Computed values

At the r2SCAN meta-GGA level, Vac_In-mediated Be_In diffusion in ZB InP (path: the lowest for long-range travel, charge -4) (remark: the pair may not be bound; this method missed its lab check) shows an Em(ΔV/V0 = -1.5%, hydrostatic strain) of 2.134 eV, an Em(ΔV/V0 = +1.5%, hydrostatic strain) of 2.021 eV, a diffusion barrier with -2% equibiaxial strain applied in the (001) plane (most favourable orientation) of 2.048 eV and a minimum hopping barrier among orientations at ε = -1% under uniaxial stress σ ∥ [110] of 2.049 eV. At the HISS level, C_O + H near the interface of amorphous HfO2 on amorphous In3GaZn2O8 (a-In3GaZn2O8 side of interface 1, d = 0.5 Å) (remark: one site in one model; a metastable level in HSE06; the glass itself may hold the carrier; the passivant doesn't stay bonded at the defect; includes a wider rearrangement of the stack; the same calculation in HSE06 missed its lab check) shows a (+5/+4) charge transition level above the VBM of amorphous In3GaZn2O8 of 3.19 eV. According to r²SCAN+rVV10, the reaction Si-N + HCl → Si-Cl + H-N of one molecule with one Si-N bond in non-crystalline Hf2Si2O5N2 (for a single 1.7 Å bond selected for its low transition-state energy, attacked Si coordinated by 3 O and 1 N, leaving N by 2 Si and 2 Hf at 88°, 121° and 142° to that bond) (remark: a learned potential made the glass) has a ZPE correction to the energy of the unreacted molecule next to the bond (relative to the free gas and bare glass) of 0.05 eV. At the harmonic transition-state theory on r²SCAN+rVV10//rev-vdW-DF2 level, the reaction ZrCpCl3* + Al* → ZrCpCl2* + AlCl* on Al-terminated D023-ZrAl3(110) (remark: the same calculation in rev-vdW-DF2 missed its lab check on barriers) shows a 200 °C forward rate constant per site at unit coverages, log10(k/s⁻¹) of 5.7, a 300 °C forward rate constant per site at unit coverages, log10(k/s⁻¹) of 7.0, a 400 °C forward rate constant per site at unit coverages, log10(k/s⁻¹) of 7.8 and a log10 of the reverse rate coefficient in s⁻¹ per surface site at 300 °C, for unit coverages of the reacting species of 4.3. According to ωB97M-V/SMD//B3LYP-D4, the aqueous cleavage of the Si-Si bond of SiH-Si at a corner of a ten-atom cage cut from silicon and capped with H, as on a (111) face (a cluster model of silicon) by HF with H3O⁺ (3 further explicit waters, etchant at 1 mol/L, its parts already together, direct path with no adduct) (remark: this method missed its lab check) has a ΔG‡ component at 25 °C from the electronic energy in vacuum of 172.6 kJ mol⁻¹, an implicit solvation contribution to the free energy barrier at 25 °C of -76.0 kJ mol⁻¹, a ZPE correction to the activation free energy at 25 °C of 4.4 kJ mol⁻¹, a thermal enthalpy component of the free energy barrier at 25 °C of 2.0 kJ mol⁻¹ and an activation entropy term −TΔS‡ at 25 °C of 50.7 kJ mol⁻¹. At the ωB97M-V//ωB97X-D3(BJ) level, the gas-phase protolysis Ru(dmpd)2 + HI → Ru(dmpd)I + Hdmpd (Hdmpd: 2,4-dimethyl-1,3-pentadiene, dmpd: 2,4-dimethylpentadienyl) (remark: this method missed its lab check on activation energies) shows a singlet TS enthalpy at 298 K with respect to the isolated reactants (step 1 of 2) of 7.8 kJ mol⁻¹. According to r2SCAN meta-GGA, a Ga atom (bonded to 5 O; 2.67 Å from the defect) at interstitial H (charge +1; as a hydroxyl; nearest metals Ga at 2.4 Å, Ga at 2.4 Å, Ga at 2.6 Å, Ga at 2.7 Å and Ga at 3.4 Å) in amorphous Ga2O3 (a-Ga2O3) (remark: not checked against measurements; a learned potential made the glass; without the cell's charged background, about 0.2 eV higher per unit of positive charge; with the core hole its sign may differ) has a Ga 1s binding energy shift without final-state effects, relative to the Ga average in the defect-free film of 0.20 eV and an initial-state gallium 1s core-electron binding energy minus that of the same atom without the defect of 0.14 eV. According to PBEsol on HSE06 geometries, a defect pair of oxygen at a substitutional site and oxygen at a substitutional site (O_C–O_C) in cubic diamond (C) (charge +1, spin 1/2, about Cs symmetry, nucleus: O with 3 C at 1.50 to 1.53 Å, part of the defect, 2.99 Å from the atom with the most spin) has a ¹⁷O isotropic hyperfine coupling constant of -48.8 MHz, an A_dip(¹⁷O) (A∥ = A_iso + 2A_dip) of -0.46 MHz, an oxygen-17 quadrupole coupling constant (QCC) of 15.0 MHz and a spin-up minus spin-down electron count in the atom's Voronoi cell of 0.007 electrons.